Compound	Symmetry	System	Method	Remark	Result
free-standing monolayer 1T-PtSe2 with one Pt vacancy and one adsorbed Ca atom	-	where it lands from above, in a periodic sheet of 47 atoms	r²SCAN+rVV10	-	top filled electronic level, measured from the vacuum level on the side where the atom sits -5.50 eV; LUMO energy relative to the vacuum level on the atom's side -4.99 eV
GaAlSb2	P-4m2	point defect Si(i), an ordered alloy, in the growth that favours it most, with chemical potentials relative to the elements of 0 eV for Si	r²SCAN+rVV10 with HSE06 band edges	a lower state may be missing; the defect may not keep this charge in a larger cell; not checked against measurements	defect formation energy of the +3 charge state for E_F at the valence band edge 2.98 eV
gaseous Mo(vtms)(CO)4⁺	-	doublet, cation of: tetracarbonyl(vinyltrimethylsilane)molybdenum	ωB97X-D3(BJ)	a structure keeps a stray imaginary mode	shortest center-to-ligand Mo-C distance 2.021 Å; largest Mo–C separation between centre and ligand 2.544 Å; smallest angle between two Mo–C bonds at the same Mo atom 86 deg; widest C–Mo–C angle 177 deg; smallest C-Mo-vtms angle 90 degrees; largest C-Mo-vtms angle 179 degrees
hydroxyl-terminated bixbyite Y2O3(111) with 3.1 bridging OH groups per square nanometer	-	band of the antisymmetric deformation of CH3 bonded to Si (6 modes per cell) at the reacting site after the step O-H* + SiMe3(NMe2) → O-SiMe3* + HNMe2, 1.9 nm² cell	r²SCAN+rVV10	such values missed their lab check in r2SCAN+rVV10; the product may have lower forms	intensity-weighted average harmonic wavenumber 1462 1/cm; harmonic band position after H → D exchange 1055 1/cm
reaction Si(OH)2(CH3)2 + HF → CH4 + SiF(OH)2(CH3) in aqueous solution	-	undissociated molecules at 1 mol/L in pure water, no explicit solvent	r²SCAN-D4/SMD//B3LYP-D4	checked against only a few measurements; the continuum hydrates HF too weakly	Gibbs free energy of reaction at 25 °C -150.4 kJ mol⁻¹
Ta(110) (clean surface)	-	surface Ta atom (bonded to 10 Ta, and to C of the adsorbate; level with the adsorbate-free surface's top heavy atom) beside the adsorbed product of the step GaMe3 → GaMe2* + Me*, coverage 0.81 per nm²	RPBE ΔSCF on r²SCAN+rVV10 geometries	its lab check passed, but had no case like this; the product may have lower forms	Ta 4f7/2 BE (vs. E_F, one-point calibration to experiment) 22.02 eV; binding energy offset of the tantalum 4f7/2 photoemission peak from the substrate's own peak 0.46 eV
solid Rh(C6H8)(C5H4Me) (C6H8 has SMILES C1=CCCC=C1)	-	molecular crystal, space group P21/c, 4 formula units per primitive cell, hypothetical packing copied from the Ir analogue	rev-vdW-DF2	this method missed its lab check on differences between like compounds; melting and decomposition are ignored; this method overstates metal-organics' vapor pressures, on average over tenfold; this functional's sublimation energies depend on the pseudopotentials	log10(p_vap/Pa) at 25 °C 0.2; log10(p_vap/Pa) at 75 °C 2.6; log10(p_vap/Pa) at 125 °C 4.3; sublimation point at 1 Torr 338 K
reaction Cu(iPr-amd)* → Cu(CH3CH(CH3)NC(CH3)NC(CH3)CH3)* + H* on Al/Cu-terminated θ-CuAl2(101)	-	iPr-amd: N,N'-diisopropylacetamidinate	harmonic transition-state theory on rev-vdW-DF2	this method missed its lab check on barriers	log10 k_f(200 °C) in s⁻¹ 0.2; log10 k_f(300 °C) in s⁻¹ 2.7; log10 k_f(400 °C) in s⁻¹ 4.4; log₁₀(k_−1/s⁻¹), reverse step, per site with θ = 1 for each reacting adsorbate, T = 300 °C 5.5; log10 γ at 300 °C, γ = reaction probability per gas-surface collision 0.0
(101) surface of α-cristobalite SiO2 with 4.9 Q³ silanols/nm²	-	band of the bend of OH bonded to Si (the lower in wavenumber of 2 such; one mode per cell) at the reacting site after the step O-H* + SiMe3(NEt2) → O-SiMe2(NEt2)* + CH4, 1.6 nm² cell	DFT (PBEsol)	not checked against measurements; the product may have lower forms; rough, from few k-points	IR intensity per cell summed over both in-plane directions 11 km/mol
GaN (wurtzite), Mg content 8.33% and Ti content 8.33% of cation sites	-	(0001) film at +2% biaxial strain, one quasi-random Ga40Mg4Ti4N48 cell, uniform polarization reversal through the layered hexagonal structure	DFT (PBEsol)	the same calculation in r2SCAN+rVV10 missed its lab check; real films switch at far lower fields	E_c,int from the path's maximum slope, forward direction 26.9 MV/cm; E_c,int from the path's maximum slope, backward direction 26.0 MV/cm
amorphous-phase Ga2O3	-	one Ar atom, at one cell's lowest site, centred 2.38 Å from the nearest atom of the undisturbed glass, closest contact Ar to O 2.64 Å	PBE0-D3(BJ) on r²SCAN+rVV10 geometries	not checked against measurements; a learned potential made the glass	gas insertion energy E_ins (w.r.t. the free gas, negative for binding) 0.83 eV
the gas-phase protolysis Ta(CH3)Cl2F2 + HF → TaCl2F3 + CH4	-	-	PW6B95-D3(BJ)//ωB97X-D3(BJ)	the same calculation in ωB97M-V missed its lab check on transition metals' reaction enthalpies	enthalpy change of the reaction at 298 K -162.5 kJ mol⁻¹
hydroxylated monoclinic-phase HfO2(-111) at 2.3 terminal plus 2.3 bridging OH per nm²	-	reaction O-H* + GeF4 → O-GeF3* + HF (first ligand exchange), 1.31 nm² cell	transition-state theory on rev-vdW-DF2//r²SCAN+rVV10	r2SCAN+rVV10 missed its lab check on barriers; other bonds change too; the products lie above the transition state	lg(k/s⁻¹) for passage over the barrier from the adsorbed state at 100 °C -0.9; lg(k/s⁻¹) for passage over the barrier from the adsorbed state at 200 °C 1.8; lg(k/s⁻¹) for passage over the barrier from the adsorbed state at 300 °C 3.6; lg(k/s⁻¹) for passage over the barrier from the adsorbed state at 400 °C 4.8
α-Al2O3	R-3c	C on Al's site next to a vacancy of O, net spin 0 μB at charge +1 and 1 μB at charge 0, in a metastable form at charge +1	DD-r²SCAN	it has rearranged away from the named sites; one charge is never the lowest (negative U)	E(0/+) - E_VBM 4.92 eV; E_CBM - E(0/+) 5.23 eV
third intermediate in the aqueous cleavage of the Si-O bond of SiF3-OSiH3 (a cluster model of SiO2) by NH2OH (by its O)	-	3 further explicit waters, etchant at 1 mol/L, associative path; at this point: adduct	ωB97M-V/SMD//B3LYP-D4	-	bond order (Wiberg) of the Si–O linkage to the departing fragment 0.57; IAO partial charge of the central Si 1.94 e; IAO-derived partial atomic charge on the O being displaced -1.03 e
two-atom system of uncharged Tc and Re in free space	-	lowest electronic state found, relative to the separate atoms	scalar-relativistic PBE0	not checked against measurements	interaction energy at a separation of 0.35 Å 10731.3 eV; interaction energy at a separation of 0.4 Å 7347.9 eV; interaction energy at a separation of 0.45 Å 5116.8 eV; interaction energy at a separation of 0.5 Å 3603.9 eV; interaction energy at a separation of 0.6 Å 1923.0 eV; interaction energy at a separation of 0.7 Å 1098.1 eV
bare Si0.5Ge0.5(100), with buckled dimers (p(2×2))	-	etch step PF3(g) → F (on 1 Si) + PF2 (on 1 Ge) (PF3 breaking its P-F bond), 1.22 nm² cell	HSE06-D3(BJ)//r²SCAN+rVV10	its k-points omit Γ, so the gap may be too wide; one random arrangement of the alloy	theoretical gap between the highest occupied and lowest unoccupied levels of the thin slab before reaction, including surface states 0.92 eV; position of the slab's highest filled level prior to reaction, with the vacuum level set to zero -5.42 eV; slab LUMO energy vs. vacuum before the reaction step -4.51 eV; theoretical band gap of the thin slab at the transition state, including surface states 0.96 eV; theoretical E_gap (thin slab, incl. surface states, products adsorbed) 0.81 eV
monoclinic ZrO2	P21/c	Os on Zr's site, charge +3, spin 1/2, about C1 symmetry, nucleus: O with 1 Os at 1.94 Å and 3 Zr at 2.28 to 2.49 Å, 1.94 Å from the atom with the most spin	DD-PBE0 on HSE06 geometries	-	Fermi contact hyperfine coupling a_iso of ¹⁷O -5.58 MHz; anisotropic part b of the ¹⁷O hyperfine interaction (A∥ = a_iso + 2b) -16.0 MHz; eQV_zz/h at the ¹⁷O nucleus -6.68 MHz; ∫(ρ↑ − ρ↓) dV over the atom's Voronoi cell 0.083 electrons
NbN	Fm-3m	under a constant hydrostatic tension of 2 GPa, in tension along [111], other stresses relaxed, stress and strain counted from the hydrostatic state	DFT (r2SCAN)	in r2SCAN the structure is unstable, or nearly so, even before it's strained	transverse strain along [1-10] at 30% tensile strain -7.7 %; transverse strain along [1-10] at 32.5% tensile strain -8.0 %; transverse strain along [1-10] at 35% tensile strain -8.2 %; transverse strain along [1-10] at 37.5% tensile strain -8.3 %; transverse strain along [1-10] at 40% tensile strain -8.4 %; transverse strain along [1-10] at 42.5% tensile strain -8.4 %
neutral Ge–Si bond hydrolysis in GeH2(SiH3)–SiH3 (SiGe cluster model) in water	-	6 further explicit waters, in pure water, direct path with no adduct	ωB97M-V/C-PCM//B3LYP-D4	this method missed its lab check; the change with temperature is unreliable; rough, as its top isn't a saddle; ωB97M-V's barriers for Ge and SiGe are far above those from measured etch rates	log10 of the Eyring rate constant per bond (s⁻¹) in pure water at 80 °C -18.8; log10 of the Eyring rate constant per bond (s⁻¹) in pure water at 160 °C -14.6
4H-SiC	P6_3mc	O(i)–Cl(C), 4H polytype, charge -1, on the C site with 4 Si at 1.89 Å, atom: O with 3 Si at 1.69 to 1.95 Å, part of the defect	HSE06 ΔSCF on r²SCAN geometries	such values missed their lab check	O 1s core-level binding energy shift relative to substitutional O on the C site in charge state +2 -3.82 eV
Al2O3 on In3GaZn2O8 (both amorphous)	-	Al atom (bonded to 1 F at 1.73 Å and 3 O at 1.77 to 1.80 Å; bonded to the added F; 1.3 Å into the amorphous Al2O3 from the interface) at an O vacancy with added H and F (charge +2; 1.5 Å into the amorphous Al2O3 from the interface) in a stack	HSE06 ΔSCF	atoms' shifts narrowly missed their lab check; one small model of the interface; includes a wider rearrangement of the stack; the frozen core made Al's shifts 12% off in test molecules	Al 2p chemical shift relative to the same atom in the absence of the defect 0.78 eV
SiH2Cl2* dissociation into SiHCl2* and H* on the Si-terminated (112) surface of tetragonal WSi2 with 14.5 preadsorbed F atoms per nm²	-	1.24 nm² cell	harmonic transition-state theory on rev-vdW-DF2	this method missed its lab check on clean surfaces' barriers; the layer has a lower arrangement that the search missed; the surface itself rearranges; counts from the reactant's rearranged layer; may include a further rebuilding of the surface	log10 of the unblocked reaction probability per gas-surface encounter at 300 °C (no blocking by the layer) -12.8
(CH3)2NNH2(a) → N(CH3)2(a) + NH2(a) on Mo(110) precovered with 2.9 × 10¹⁴ (CH3)3CN/cm²	-	1.75 nm² cell	harmonic transition-state theory on rev-vdW-DF2	this method missed its lab check on clean surfaces' barriers; may be too fast, as any rise to the separated fragments isn't counted	log10 k_f(200 °C) in s⁻¹ 9.2; log10 k_f(300 °C) in s⁻¹ 9.7; log10 k_f(400 °C) in s⁻¹ 10.1
the gas-phase protolysis Sn(CH3)3(NH2) + NH3 → Sn(CH3)2(NH2)2 + CH4	-	-	transition-state theory with Eckart tunneling on r²SCAN-D4//ωB97X-D3(BJ)	the same calculation in ωB97M-V missed its lab check on rates	log₁₀ of the rate coefficient in cm³ molecule⁻¹ s⁻¹ at 100 °C in the high-pressure limit -33.7; log₁₀ of the rate coefficient in cm³ molecule⁻¹ s⁻¹ at 200 °C in the high-pressure limit -29.5; log₁₀ of the rate coefficient in cm³ molecule⁻¹ s⁻¹ at 300 °C in the high-pressure limit -26.7; log₁₀ of the rate coefficient in cm³ molecule⁻¹ s⁻¹ at 400 °C in the high-pressure limit -24.7
Ga7AlAs8	F-43m	point defect Ag(Ga), an ordered alloy, on the 24g site with 4 As neighbours at a mean 2.46 Å	hybrid DFT (HSE06)	spin-orbit coupling matters here, and is left out; may be too deep; less sure for a partly filled d or f shell	E(-/0) - E_VBM 0.34 eV; E_CBM - E(-/0) 1.14 eV; E(2-/-) - E_VBM 0.77 eV; E_CBM - E(2-/-) 0.71 eV
Mo interstitial in a-CaMgSi2O6	-	charge +3, mean over cells	DFT (r2SCAN)	not checked against measurements; a learned potential made the glass; a lower path may be missing	E_m for migration 10 Å away from the lowest-energy site 4.28 eV
amorphous oxide of Ga and Zn in the atomic ratio 1:2	-	O atom (bonded to 3 Ga; 2.83 Å from the defect) at interstitial H (charge -1; as H on metal; nearest metals Zn at 1.7 Å, Ga at 1.7 Å, Zn at 2.7 Å, Zn at 3.0 Å and Zn at 3.1 Å)	HSE06 on r²SCAN geometries	such values missed their lab check; a learned potential made the glass; usually not the lowest form at this charge	¹⁷O C_Q 4.53 MHz
gas-phase protolysis Ta(N(CH3)2)5 + CH3CH(CH3)OH → Ta(CH3CH(CH3)O)(N(CH3)2)4 + HN(CH3)2	-	-	PW6B95-D3(BJ)//ωB97X-D3(BJ)	the same calculation in ωB97M-V missed its lab check on transition metals' reaction enthalpies	enthalpy change of the reaction at 298 K -63.9 kJ mol⁻¹
a shorted capacitor of polar (Pca21) Hf0.5Zr0.5O2 (001) between Ti-ended TiN(111) electrodes	-	8 cation planes thick, ordered alloy, rock-salt TiN strained to fit the film, abrupt single-domain model, polarization counted from cubic fluorite, with Nb in place of the metal of the electrode's first plane at its top interface, polarized away from the top interface	r²SCAN+rVV10	the same calculation in HSE06 missed its lab check; the film became distorted at an interface	φ_Bn at the interface where P points from the electrode into the film 1.01 eV; electron barrier Φ_e at the interface with positive bound polarization charge 0.40 eV; p-type SBH (polarization away from the interface) 3.57 eV; hole Schottky barrier height with polarization pointing toward the interface 4.18 eV
gas-phase protolysis SiH(N(CH3)2)3 + HI → SiI(N(CH3)2)3 + H2	-	-	r²SCAN-D4//ωB97X-D3(BJ)	-	enthalpy change of the reaction at 298 K -95.0 kJ mol⁻¹
etch reaction of GeH(OH)2-GeH3 with NH4⁺/HF2⁻ (germanium cluster model, Ge-Ge bond breaking, aqueous)	-	3 further explicit waters, etchant at 1 mol/L, its parts already together, associative path	LC-ωPBE-D3(BJ)/SMD//B3LYP-D4	this method missed its lab check	ΔG_RC relative to isolated reactants (T = 25 °C) 22.0 kJ mol⁻¹; Gibbs free energy of the first transition state (Ge-F bond formation) relative to the separated reactants at 25 °C 46.1 kJ mol⁻¹; G(first intermediate, adduct) − G(separated reactants) at 25 °C 43.1 kJ mol⁻¹; ΔG_TS2 (Ge-Ge breaking, T = 25 °C, relative to the free reactants) 152.2 kJ mol⁻¹; Gibbs free energy of the second intermediate (bond cleaved, new group on the central atom) relative to the separated reactants at 25 °C 141.4 kJ mol⁻¹; ΔG(TS3, H transfer) vs. separated reactants at 25 °C 135.9 kJ mol⁻¹